Computed values

crystal & case & method & remark & result \\
\hline
bond cleavage in Mo(NH)F$_{6}$* yielding Mo(NH)F$_{5}$* and F* on the Mo/N-terminated (001) facet of β-phase Mo$_{2}$N & - & rev-vdW-DF2 & - & r(Mo···F) of the scissile bond in the transition structure 2.69 Å; modulus of the imaginary harmonic frequency of the transition structure on a rigid slab 60 cm⁻¹; net charge on the adsorbate at the saddle point (Bader partitioning) -1.85 e; E$_{ZPE}$(TS) − E$_{ZPE}$(IS) -0.01 eV \\
F loss from MoF$_{6}$* to give MoF$_{5}$* and F* on the Si-terminated (112) facet of tetragonal-phase MoSi$_{2}$ already carrying 7.3 H adatoms per nm² & 1.24 nm² cell & rev-vdW-DF2 & the surface itself rearranges; the layer rearranges into a higher form than its reference, and a lower one may exist; the saddle is mainly another motion than the bond's breaking & r(Mo···F) of the scissile bond in the transition structure 3.35 Å; modulus of the imaginary harmonic frequency of the transition structure on a rigid slab 25 cm⁻¹; net charge on the adsorbate at the saddle point (Bader partitioning) -1.62 e \\